When PdPtS4 (space group P2/m) is calculated with LDA, the density of states within about 0.4 eV of the Fermi level is 0.230 states/eV per atom.